Computed values

When the reaction Ru(hfac)2(CO)2* → Ru(hfac)2(CO)* + CO* on Ru(0001) (hfac: hexafluoroacetylacetonate) is calculated with harmonic transition-state theory on RPBE//rev-vdW-DF2 (remark: the reactant is unbound in this method, so this means little), the log10 of the rate constant of the forward reaction in s⁻¹ at 200 °C is 13.0, the log10 of the rate constant of the forward reaction in s⁻¹ at 300 °C is 13.1 and the log10 of the rate constant of the forward reaction in s⁻¹ at 400 °C is 13.1.

When the reaction MoCp(CO)2(NO)* → MoCp(CO)(NO)* + CO* on Mo(110) precovered with 4.6 H per nm² (1.75 nm² cell) is calculated with harmonic transition-state theory on RPBE//rev-vdW-DF2 (remark: may be too fast, as any rise to the separated fragments isn't counted), the log10 of the rate constant of the forward reaction in s⁻¹ at 200 °C is 7.9, the log10 of the rate constant of the forward reaction in s⁻¹ at 300 °C is 8.8, the log10 of the rate constant of the forward reaction in s⁻¹ at 400 °C is 9.5 and the log10 of the unblocked reaction probability per gas-surface encounter at 300 °C (no blocking by the layer) is 0.0.